r2SCAN ΔSCF on r2SCAN+rVV10 geometries predicts that a surface Pt atom (bonded to 9 Pt, and to C of the adsorbate; 0.2 Å above the adsorbate-free surface's top heavy atom) beside the adsorbed product of the step AlMe2* → AlMe* + Me* (earlier: AlMe3 monomer dissociates at its bond to Me) on bare Pt(111) (coverage 0.94 per nm²) (remark: its lab check passed, but had no case like this; one Me had left the Al atom beforehand, which the equation doesn't show; the program warned about the relaxation's electronic state; the product may have lower forms) has an E_B(Pt 4f7/2) (E_F = 0, calibrated to one experimental line) of 71.40 eV, a Pt 4f7/2 BE shift from the substrate signal of 0.34 eV, an initial-state contribution to the Pt 4f7/2 core-level shift relative to the substrate peak of -0.10 eV and a relaxation contribution to the Pt 4f7/2 chemical shift with respect to the substrate peak of 0.44 eV.